Simulation summary

Compound	Space group	System	Theory	Remark	Initial-state Al 2p binding-energy shift from the perfect crystal (one atom 2.3 Å from the defect's centre) [eV]	Initial-state Al 2p binding-energy shift from the perfect crystal (one atom 2.4 Å from the defect's centre) [eV]	Initial-state Al 2p binding-energy shift from the perfect crystal (one atom 2.6 Å from the defect's centre) [eV]
α-aluminum oxide	No. 167	Ge–vacancy defect pair (Ge_Al–V_O), charge +1	r2SCAN meta-GGA	such values missed their lab check, which had only other elements	0.57	0.75	0.66